First-principles data

formula  symmetry  functional  lowest optical phonon at the zone centre (negative if imaginary) [cm⁻¹]
MgCu2SiSe4  I-42m  PET-OMAD-S (machine-learned potential)  59.30
SrCu2GeO4  P3221  MACE-MPA-0+D3(BJ) (machine-learned potential)  60.18